First-principles data

With r2SCAN, we obtain for Al8Ru4Fe3 (#166) a volume of 13.6 Å³ per atom.
With PBEsol+DMFT at 600 K with a fixed double counting, we obtain for LuCrCoSi2 (P4/nmm) (double counting: fixed, bands: pbesol, kelvin: 600) a magnetic ions' share of the states at the poorer edge of the gap by DMFT, taken as 0 if there is no gap or a wide band sets it of 0.00 %.
Calculations on MnTiN2 (Pna21) with r2SCAN yield a volume of 12.2 Å³ per atom.
With r2SCAN, we obtain for SnCa3O4 (#11) a density of 3.88 g/cm³, an energy above competing phases of 114 meV/atom and a cohesive energy of 5.30 eV/atom.
With r2SCAN, we obtain for Cr5C2Se (#166) a volume of 12.5 Å³ per atom.
With r2SCAN+U, we obtain for K2Cu3Ni2F15 (R-3m) an energy of formation of -2.12 eV per atom.
With r2SCAN, we obtain for RuSnBaO5 (#2) a net moment of 0.00 μB per atom.
Calculations on RhSbS3 (#62) with r2SCAN yield a density of 5.31 g/cm³, an energy above competing phases of 10 meV/atom and a cohesive energy of 3.83 eV/atom.
With r2SCAN, we obtain for TaHfFeMnBa4O11F (#131) a volume of 13.6 Å³ per atom.
Calculations on Os2Sc2SrBa3O12 (#224) with r2SCAN yield a shear modulus of 98 GPa and a Young's modulus of 246 GPa.
Calculations on Ca2NiRh5B2 (P4/mbm) with PBEsol yield a volume of 13.3 Å³ per atom.
Calculations on NiCoFeO5B (#55) with r2SCAN+U yield a volume of 9.6 Å³ per atom.
Calculations on PtGe2O6 (#136) (spin polarization neglected) with r2SCAN yield a shear modulus of 123 GPa and a Young's modulus of 319 GPa.
Calculations on InGeSb (#156) with r2SCAN+rVV10 yield an energy of formation of -0.01 eV per atom.
With r2SCAN+U, we obtain for BeCuO2 (#92) a density of 4.88 g/cm³ and an energy above competing phases of 168 meV/atom.
Calculations on TiPdO2 (#51) with r2SCAN+U yield a volume of 12.5 Å³ per atom.